Simulation summary

[RPBE//rev-vdW-DF2] reaction Ir(Me-amd)(CO)2* → Ir(Me-amd)(CO)* + CO* on Ir(111) precovered with 5.6 CO per nm², 1.61 nm² cell, Me-amd: N,N'-dimethylacetamidinate (remark: the barrier may be too high, as the path starts above the reactants' lowest state; the reactant is unbound in this method, so this means little; the top lies below the separated reactants or products): activation energy from the adsorbed reactant = -0.15 eV
[PBEsol (partly with r²SCAN force constants) + T-matrix and Boltzmann transport] cubic diamond (C), Zn substitutional (Zn_C), neutral charge state, spin moment 2 μ_B, defect density 1×10²⁰ cm⁻³ (remark: the same calculation in r2SCAN missed its lab check; leaves out scattering by the defect's spin or reorientation; rough, as its spin state depends on the k-points): phonon thermal conductivity degradation (T = 300 K) = 88 %, defect contribution to the thermal resistivity at 300 K = 3.1 m K/kW